Simulation summary

Crystal  Symmetry  Case  Theory  Surface energy [J/m^2]
YScN2  P4/mmm  (110) surface, 16.6 Å film  PET-OMat-S (machine-learned potential)  0.9
(010) Rh2O3(II)-type indium sesquioxide surface  -  film thickness 5.6 Å  PBE  1.2